DFT results

perovskite GdScO3, (110) film at 0% biaxial strain, space group P-1, pseudocubic axes a ≤ b; LDA (remark: the same calculation in r2SCAN+rVV10 missed its lab check; r2SCAN+rVV10 missed a lab check of how strain shifts anatase's soft mode); soft phonon frequency for polarization along a 130 cm-1; soft-mode frequency along the b axis 170 cm-1; soft-mode frequency (E ∥ c) 170 cm-1; soft-mode share of the a-axis lattice permittivity 0.60; soft-mode fraction of the ionic dielectric tensor component ε_ion,bb 0.27; Δε_soft/ε_ion along c 0.26